DFT results

## HfO2/SiO2 on Si0.75Ge0.25(001) strained to Si, Si dangling bond (backed by two Ge and one Si) with added F (charge 0; at the Si0.75Ge0.25/SiO2 interface at the channel's lower face; nearest its centre are F at 0.8 Å, Si at 0.8 Å and Ge at 2.7 Å) in a stack
PBEsol on HSE06 geometries results
remark: atoms' shifts narrowly missed their lab check; one small model of the interface; the alloy is an ordered stand-in
initial-state O 1s binding-energy shift caused by the defect (one atom 4.2 Å from the defect's centre): -0.01 eV
initial-state Si 2p binding-energy shift caused by the defect (mean over 2 atoms 4.3 Å from the defect's centre): 0.04 eV

## SiO2/GaN structure with polar interfaces, O vacancy with added H (charge +3; 1.6 Å into the amorphous SiO2 from the interface at the Ga face (0001) of GaN; nearest its centre are H at 0.0 Å, O at 1.0 Å and O at 1.9 Å) in a stack
PBEsol on HSE06 geometries results
remark: atoms' shifts narrowly missed their lab check; one small model of the interface; atoms move off their sites; the passivant doesn't stay bonded at the defect
initial-state O 1s binding-energy shift caused by the defect (one atom 1.0 Å from the defect's centre): 3.85 eV
initial-state O 1s binding-energy shift caused by the defect (one atom 1.9 Å from the defect's centre): 2.33 eV
initial-state Si 2p binding-energy shift caused by the defect (one atom 2.3 Å from the defect's centre): 2.23 eV
initial-state Ga 2p binding-energy shift caused by the defect (one atom 2.6 Å from the defect's centre): 1.81 eV
initial-state O 1s binding-energy shift caused by the defect (one atom 2.6 Å from the defect's centre): 1.77 eV
initial-state Si 2p binding-energy shift caused by the defect (one atom 2.6 Å from the defect's centre): 2.35 eV

## monoclinic HfO2(001) on amorphous SiO2, O vacancy (charge -1; spin moment 1 μB; 0.8 Å into the monoclinic HfO2 from the interface; nearest its centre are Hf at 1.7 Å, Hf at 1.8 Å and O at 2.5 Å) in a stack
PBEsol on HSE06 geometries results
remark: atoms' shifts narrowly missed their lab check; one small model of the interface
initial-state O 1s binding-energy shift caused by the defect (one atom 3.0 Å from the defect's centre): -0.38 eV
initial-state O 1s binding-energy shift caused by the defect (one atom 3.1 Å from the defect's centre, the 3rd highest in value of 3 sorts there): -0.36 eV
initial-state O 1s binding-energy shift caused by the defect (mean over 2 atoms 3.1 Å from the defect's centre, the 2nd highest in value of 3 sorts there): -0.24 eV
initial-state O 1s binding-energy shift caused by the defect (one atom 3.1 Å from the defect's centre, the highest in value of 3 sorts there): -0.19 eV
initial-state Hf 4f binding-energy shift caused by the defect (one atom 3.3 Å from the defect's centre): -0.27 eV
initial-state O 1s binding-energy shift caused by the defect (one atom 3.6 Å from the defect's centre): -0.34 eV

## HfO2/SiO2 dielectric stack on the (001) surface of Si0.5Ge0.5 constrained in plane to the Si lattice constant, Si dangling bond (backed by one Ge, one O and one Si) with added F (charge 0; 0.2 Å into the amorphous SiO2 from the Si0.5Ge0.5/SiO2 interface at the channel's lower face; nearest its centre are F at 0.8 Å, Si at 0.8 Å and O at 2.0 Å) in a stack
PBEsol on HSE06 geometries results
remark: atoms' shifts narrowly missed their lab check; one small model of the interface; the alloy is an ordered stand-in
initial-state O 1s binding-energy shift caused by the defect (one atom 4.3 Å from the defect's centre): 0.01 eV
initial-state Ge 2p binding-energy shift caused by the defect (one atom 4.5 Å from the defect's centre): 0.02 eV
initial-state O 1s binding-energy shift caused by the defect (one atom 4.6 Å from the defect's centre): -0.06 eV

## amorphous Al2O3 on an amorphous InGaZnO4 substrate, O vacancy with added H and F (charge +2; 0.6 Å into the amorphous InGaZnO4 from the interface; nearest its centre are F at 1.1 Å, Al at 1.8 Å and H at 2.1 Å) in a stack
PBEsol on HSE06 geometries results
remark: atoms' shifts narrowly missed their lab check; one small model of the interface; includes a wider rearrangement of the stack; an unsure alignment
initial-state O 1s binding-energy shift caused by the defect (one atom 2.7 Å from the defect's centre, the higher in value of 2 sorts there): 1.22 eV
initial-state Al 2p binding-energy shift caused by the defect (one atom 2.7 Å from the defect's centre): 0.84 eV
initial-state O 1s binding-energy shift caused by the defect (one atom 2.8 Å from the defect's centre): 1.44 eV
initial-state Zn 2p binding-energy shift caused by the defect (one atom 3.2 Å from the defect's centre): 0.42 eV
initial-state O 1s binding-energy shift caused by the defect (one atom 3.2 Å from the defect's centre): 0.57 eV
initial-state In 3d binding-energy shift caused by the defect (one atom 3.3 Å from the defect's centre): 0.47 eV

## film of SiO2 on (001) Si0.5Ge0.5 fully strained to Si, O vacancy (charge 0; 4.5 Å into the amorphous SiO2 from the interface; nearest its centre are Si at 1.3 Å, Si at 1.3 Å and O at 2.2 Å) in a stack
PBEsol on HSE06 geometries results
remark: atoms' shifts narrowly missed their lab check; one small model of the interface; the alloy is an ordered stand-in
initial-state O 1s binding-energy shift caused by the defect (one atom 4.1 Å from the defect's centre): 0.00 eV
initial-state O 1s binding-energy shift caused by the defect (mean over 2 atoms 4.2 Å from the defect's centre): 0.00 eV

## Si2N2O on (001) silicon, N vacancy (charge +1; 0.7 Å into the amorphous Si2N2O from the interface; nearest its centre are O at 0.4 Å, Si at 1.6 Å and Si at 2.1 Å) in a stack
PBEsol on HSE06 geometries results
remark: atoms' shifts narrowly missed their lab check; one small model of the interface; atoms move off their sites
initial-state O 1s binding-energy shift caused by the defect (one atom 0.4 Å from the defect's centre): 0.43 eV
initial-state Si 2p binding-energy shift caused by the defect (one atom 1.6 Å from the defect's centre): 0.40 eV
initial-state Si 2p binding-energy shift caused by the defect (one atom 2.1 Å from the defect's centre): 0.05 eV
initial-state N 1s binding-energy shift caused by the defect (one atom 2.6 Å from the defect's centre): 0.18 eV
initial-state Si 2p binding-energy shift caused by the defect (one atom 2.6 Å from the defect's centre): 0.21 eV
initial-state N 1s binding-energy shift caused by the defect (mean over 2 atoms 2.7 Å from the defect's centre, the lower in value of 2 sorts there): 0.10 eV

## model of the nitrided Si(001)–SiO2 interface, regular Si-Si bond with added H and OH (charge 0; 1.0 Å into the Si from the interface; nearest its centre are O at 1.0 Å, H at 1.4 Å and Si at 1.5 Å) in a stack
PBEsol on HSE06 geometries results
remark: atoms' shifts narrowly missed their lab check; one small model of the interface
initial-state O 1s binding-energy shift caused by the defect (one atom 5.2 Å from the defect's centre): 0.03 eV
initial-state Si 2p binding-energy shift caused by the defect (one atom 5.3 Å from the defect's centre): -0.03 eV
initial-state Si 2p binding-energy shift caused by the defect (one atom 5.4 Å from the defect's centre): -0.08 eV

## film of SiO2 on (001) Si0.75Ge0.25 fully strained to Si, Si dangling bond (backed by two Si and one Ge, a centre of the Pb family) (charge -1; 0.7 Å into the Si0.75Ge0.25 from the interface; nearest its centre are Si at 0.0 Å, Si at 2.3 Å and Si at 2.3 Å) in a stack
PBEsol on HSE06 geometries results
remark: atoms' shifts narrowly missed their lab check; one small model of the interface; the alloy is an ordered stand-in
initial-state O 1s binding-energy shift caused by the defect (one atom 3.5 Å from the defect's centre, the higher in value of 2 sorts there): -0.32 eV
initial-state Si 2p binding-energy shift caused by the defect (mean over 3 atoms 3.7 Å from the defect's centre): -0.36 eV
initial-state O 1s binding-energy shift caused by the defect (mean over 2 atoms 3.9 Å from the defect's centre): -0.34 eV
initial-state Ge 2p binding-energy shift caused by the defect (one atom 4.1 Å from the defect's centre): -0.38 eV
initial-state Si 2p binding-energy shift caused by the defect (one atom 4.1 Å from the defect's centre): -0.40 eV
initial-state Si 2p binding-energy shift caused by the defect (mean over 2 atoms 4.2 Å from the defect's centre, the lower in value of 2 sorts there): -0.36 eV

## orthorhombic Hf0.5Zr0.5O2 slab between the (111) surfaces of two TiN electrodes, with a further 5.6 O atoms per square nanometre, La on Zr's site (2.9 Å into the orthorhombic Hf0.5Zr0.5O2 from the electrode's outer plane that the polarization points away from; nearest its centre are La at 0.0 Å, O at 2.2 Å and O at 2.3 Å) in a stack
PBEsol on r2SCAN geometries results
remark: atoms' shifts narrowly missed their lab check; one small model of the interface; the oxide has a head-to-head domain wall
initial-state O 1s binding-energy shift caused by the defect (one atom 2.2 Å from the defect's centre): -0.38 eV
initial-state O 1s binding-energy shift caused by the defect (one atom 2.3 Å from the defect's centre): -0.34 eV
initial-state O 1s binding-energy shift caused by the defect (one atom 2.4 Å from the defect's centre, the 3rd highest in value of 3 sorts there): -0.38 eV
initial-state O 1s binding-energy shift caused by the defect (one atom 2.4 Å from the defect's centre, the 2nd highest in value of 3 sorts there): -0.32 eV
initial-state O 1s binding-energy shift caused by the defect (one atom 2.4 Å from the defect's centre, the highest in value of 3 sorts there): -0.24 eV
initial-state O 1s binding-energy shift caused by the defect (one atom 2.5 Å from the defect's centre): -0.24 eV

## SiO2 on the polar faces of 4H-SiC (model 4), regular C-C bond with added O (charge 0; 0.5 Å into the 4H-SiC from the interface at the Si face (0001) of 4H-SiC; nearest its centre are C at 0.6 Å, O at 1.2 Å and C at 1.3 Å) in a stack
PBEsol on HSE06 geometries results
remark: atoms' shifts narrowly missed their lab check; one small model of the interface; a bond of the stack has broken; the named bond stays whole, and another breaks
initial-state O 1s binding-energy shift caused by the defect (one atom 2.9 Å from the defect's centre): 0.20 eV
initial-state Si 2p binding-energy shift caused by the defect (mean over 2 atoms 3.0 Å from the defect's centre): 0.00 eV
initial-state Si 2p binding-energy shift caused by the defect (one atom 3.1 Å from the defect's centre): 0.03 eV
initial-state O 1s binding-energy shift caused by the defect (one atom 3.1 Å from the defect's centre): -0.02 eV
initial-state C 1s binding-energy shift caused by the defect (mean over 2 atoms 3.4 Å from the defect's centre): 0.01 eV
initial-state Si 2p binding-energy shift caused by the defect (mean over 2 atoms 3.4 Å from the defect's centre): 0.01 eV

## amorphous Al2O3 on an amorphous InGaZn4O7 substrate, Sn on Zn's site with added H (charge +3; 6.2 Å into the amorphous InGaZn4O7 from the interface; nearest its centre are O at 1.4 Å, O at 1.7 Å and Zn at 2.0 Å) in a stack
PBEsol on HSE06 geometries results
remark: atoms' shifts narrowly missed their lab check; one small model of the interface; includes a wider rearrangement of the stack
initial-state O 1s binding-energy shift caused by the defect (one atom 1.4 Å from the defect's centre): 0.78 eV
initial-state O 1s binding-energy shift caused by the defect (one atom 1.7 Å from the defect's centre): 1.05 eV
initial-state Zn 2p binding-energy shift caused by the defect (one atom 2.0 Å from the defect's centre): 0.79 eV
initial-state O 1s binding-energy shift caused by the defect (one atom 2.4 Å from the defect's centre): 1.87 eV
initial-state O 1s binding-energy shift caused by the defect (one atom 2.8 Å from the defect's centre): 0.54 eV
initial-state Zn 2p binding-energy shift caused by the defect (one atom 3.0 Å from the defect's centre): 0.79 eV

## monoclinic ZrO2(010) slab contacted on both sides by TiN(001), with a surplus of 5.5 O atoms nm⁻², O vacancy (4.2 Å into the monoclinic ZrO2(010) from the electrode's outer plane; nearest its centre are O at 1.6 Å, Zr at 2.2 Å and Zr at 2.3 Å) in a stack
PBEsol on r2SCAN geometries results
remark: atoms' shifts narrowly missed their lab check; one small model of the interface
initial-state O 1s binding-energy shift caused by the defect (mean over 2 atoms 3.6 Å from the defect's centre): 0.10 eV
initial-state O 1s binding-energy shift caused by the defect (mean over 2 atoms 3.7 Å from the defect's centre): 0.01 eV

## amorphous HfO2 on an amorphous In2O3 substrate, O vacancy with added F (charge +1; 2.3 Å into the amorphous HfO2 from the interface; nearest its centre are F at 0.0 Å, In at 2.2 Å and Hf at 2.3 Å) in a stack
PBEsol on HSE06 geometries results
remark: atoms' shifts narrowly missed their lab check; one small model of the interface
initial-state O 1s binding-energy shift caused by the defect (one atom 2.9 Å from the defect's centre, the lower in value of 2 sorts there): 0.09 eV
initial-state O 1s binding-energy shift caused by the defect (one atom 2.9 Å from the defect's centre, the higher in value of 2 sorts there): 0.24 eV
initial-state O 1s binding-energy shift caused by the defect (one atom 3.0 Å from the defect's centre): 0.28 eV
initial-state Hf 4f binding-energy shift caused by the defect (one atom 3.0 Å from the defect's centre): 0.04 eV
initial-state Hf 4f binding-energy shift caused by the defect (one atom 3.3 Å from the defect's centre): 0.08 eV
initial-state O 1s binding-energy shift caused by the defect (one atom 3.8 Å from the defect's centre, the lower in value of 2 sorts there): 0.09 eV